Calculations on AsLaSeSr (P2$_{1}$/m, monoclinic) with HSE06 yield an energy per atom referenced to the R3m atomic arrangement of 0.493 meV per atom.

Calculations on the Fe-Pd-Cu compound FePd$_{3}$Cu (Cmcm, orthorhombic) with r2SCAN yield an electronic density of states near the Fermi level (within about 0.2 eV) of 0.453 states/eV per atom, a spin polarization ratio near the Fermi energy of -41.76 % and a largest atomic spin magnetic moment of 3.516 μB.

Calculations on the La-Ag-Al compound LaAg$_{4}$Al$_{3}$ (R$\bar{3}$m, rhombohedral) with PET-OMat-S (machine-learned potential) yield an elastic stiffness coefficient c$_{44}$ of 19.26 GPa, a polycrystalline Poisson's ratio ν (Hill average) of 0.361, a longitudinal wave speed c$_{L}$ in a polycrystal of 3.997 km s⁻¹, an aggregate shear-wave velocity V$_{S}$ of 1.866 km s⁻¹ and an elastic Debye temperature θ$_{D}$ of 230.2 K.

With DSH, we obtain for P2-type CoNaO$_{2}$ a calculated minimum vertical band gap of 5.793 eV.